DFT results

Within PBEsol, the (100) surface of TaNbO5 [Pmn21, No. 31] (3.9 Å slab) is found to have an E_vac − E_VBM of 6.59 eV.